First-principles data

When the point defect Sr_Bi (6-fold site) in beta-BiNbO4 (25% Sr-doped) is calculated with r²SCAN, the total magnetic moment per cell is 1 μB and the largest atomic spin magnetic moment is 0.179 μB.
When the point defect P_Mg (site 1 of 2) in beta-MgMoO4 (25% P-doped) is calculated with GGA-PBEsol, the total magnetic moment per cell is 1 μB.
We ran mBEEF on the point defect Cu_Mg in Mg6SnO8 (Fm-3m) (substitution level 1/24) and found that its total magnetic moment per cell is 1 μB and its largest atomic spin magnetic moment is 0.698 μB.
When the neutral point defect Fe_i in Zr2FePtSb2 (I-42d) (24-atom supercell) is calculated with r²SCAN (remark: doubtful), the total magnetic moment per cell is 2 μB and the largest atomic spin magnetic moment is 2.061 μB.